First-principles data

compound; space group; case; functional; remark; formation energy [eV]
4H-ZnS; -; neutral S-site vacancy (site 2 of 2), (0001) biaxial strain ε = +1.6%, 32-atom cell, Zn-rich limit; PET-OMat-S (machine-learned potential); -; 1.98
Hf2ZrTiO8; Pm, No. 6; neutral Ti self-interstitial, 24-atom supercell, elemental reference states; RPBE; doubtful: it includes the strain energy of another functional's geometry; 3.63
ordered Mg0.5Zn0.5O; R-3m, No. 166; neutral Mg antisite on the Zn site, 32-atom supercell, elemental reference states; WC; doubtful: it includes the strain energy of another functional's geometry; -2.75
HfTaNb4N6; Amm2, No. 38; neutral Nb-site vacancy (site 1 of 4), 24-atom supercell, elemental reference states; PET-OMat-S (machine-learned potential); -; 2.27